Ir (110) on a SnO₂ (100) substrate / r2SCAN+rVV10 / shortest distance across: 1.95 Å / interface dipole: -1.66 eV
AlP (100) on a FeS₂ (100) substrate / r2SCAN+rVV10 / work of separation: 1.54 J/m² / shortest distance across: 2.44 Å / interface dipole: 0.246 eV